r2SCAN meta-GGA run on AlTaO4 (aluminum orthotantalate) (Pc) finished: relative total energy (Pnc2 phase taken as zero) = 0.510 meV per atom